Computed values

Ge(100)-2×1 with the dangling bond of every dimer atom saturated by one Br, etch step (*Ge)GeBr3 + HBr(g) → *GeH + GeBr4(g) (HBr breaking the last Ge-Ge back bond; once the site has reacted with 2 Br2), 1.28 nm² cell | transition-state theory on rev-vdW-DF2//r2SCAN+rVV10 (remark: r2SCAN+rVV10 missed its lab check on barriers; a barrierless path may exist; a higher saddle may lie on the way; includes the strain of a crowded layer; other bonds change too; the saddle covers only a later part of the step) | log10(k/s⁻¹) for barrier crossing from the start of the reaction path at 25 °C: -1.9 | log10(k/s⁻¹) for barrier crossing from the start of the reaction path at 250 °C: 3.6 | log10(k/s⁻¹) for barrier crossing from the start of the reaction path at 600 °C: 6.6
β-Si3N4(0001) with 6.0 NH2 and 6.0 NH per nm², reaction N-SiF3* + NH3 → N-SiF2(NH2)* + HF (co-reactant's ligand exchange; following N-H* + SiF4 → N-SiF3* + HF; the grafted Si is bonded to one NH of the surface), 1.50 nm² cell | transition-state theory on HSE06-D3(BJ)//r2SCAN+rVV10 with a CCSD(T) cluster correction (remark: r2SCAN+rVV10 missed its lab check on barriers; the products lie above the transition state) | base-10 log of the elementary-step rate constant, in s⁻¹, from the adsorbed initial state at 300 °C: 5.2 | base-10 log of the elementary-step rate constant, in s⁻¹, from the adsorbed initial state at 400 °C: 6.3